Computed values

NiO, sheet, +0.75% biaxial strain in its plane
functional: DFT-LDA
work function Φ: 5.24 eV

TaSnS4, sheet, -1.5% uniaxial strain in its plane, at right angles to a shortest lattice vector
functional: DFT (PBEsol)
work function Φ: 5.45 eV

C, sheet
functional: DFT (PBEsol)
remark: doubtful
work function Φ: 4.31 eV

TiGePTe2, sheet, -2% biaxial strain in its plane
functional: PBEsol+SOC
remark: doubtful
work function Φ: 4.80 eV